DFT results

Calculations on cubic Si₃N₄ (+1.5% biaxial strain in the (111) plane) with MACE-MPA-0 (machine-learned potential) yield an energy relative to the unstrained cell of 10.12 meV/atom and a mean in-plane stress, positive in tension of 12.37 GPa. Calculations on Ga2 Mo1 in No. 180 (+0.75% biaxial strain in the (0001) plane) with PET-OMat-S (machine-learned potential) yield an energy relative to the unstrained cell of 1.706 meV/atom and a mean in-plane stress, positive in tension of 2.003 GPa. Calculations on In4SnSe8 in R3m (+1.5% uniaxial strain along [1-100]) with PET-OMAD-S (machine-learned potential) yield an energy relative to the unstrained cell of 0.542 meV/atom and a uniaxial stress, positive in tension of 0.473 GPa. Calculations on MgCd4S4Te in R3m (-1.2% uniaxial strain along [0001]) with DFT-r2SCAN yield an energy relative to the unstrained cell of 0.759 meV/atom and a uniaxial stress, positive in tension of -0.753 GPa. With EAM (force field), we obtain for Ag3 Cu2 Pd2 in No. 8 (+1% biaxial strain in the (010) plane) an energy relative to the unstrained cell of 0.744 meV/atom and a mean in-plane stress, positive in tension of 0.753 GPa. With PET-OMat-S+D3(BJ) (machine-learned potential), we obtain for O1 Zn1 (+2.4% biaxial strain in the (10-10) plane) an energy relative to the unstrained cell of 7.925 meV/atom and a mean in-plane stress, positive in tension of 4.329 GPa. Calculations on Hf2 Ir3 Mo1 Ti2 in No. 119 (+1% biaxial strain in the (001) plane) with PET-MAD-S 1.6 (machine-learned potential) yield an energy relative to the unstrained cell of 3.020 meV/atom and a mean in-plane stress, positive in tension of 2.993 GPa. With HISS, we obtain for Au1 Pd3 Y2 in No. 99 (+1% uniaxial strain along [100]) an energy relative to the unstrained cell of 0.333 meV/atom and a uniaxial stress, positive in tension of 0.593 GPa. Calculations on B19 VPt (+3.6% uniaxial strain along [100], other dimensions held) with MACE-MPA-0 (machine-learned potential) yield an energy relative to the unstrained cell of 20.12 meV/atom and a uniaxial stress, positive in tension of 11.84 GPa. Calculations on Ni1 Pt1 Ta1 in No. 12 (+3% biaxial strain in the (001) plane) with CHGNet 0.3.0 (machine-learned potential) yield an energy relative to the unstrained cell of 8.347 meV/atom and a mean in-plane stress, positive in tension of 2.677 GPa. With DFT-r2SCAN, we obtain for rock-salt CdO (+1% biaxial strain in the (001) plane) an energy relative to the unstrained cell of 1.686 meV/atom, a mean in-plane stress, positive in tension of 2.024 GPa and a density of states within about 0.2 eV of the Fermi level of 0.054 states/eV per atom. Calculations on ordered Cd₀.₅Hg₀.₅S in No. 160 (+1.5% biaxial strain in the (10-10) plane) with SevenNet-l3i5 (machine-learned potential) yield an energy relative to the unstrained cell of 2.543 meV/atom and a mean in-plane stress, positive in tension of 1.017 GPa.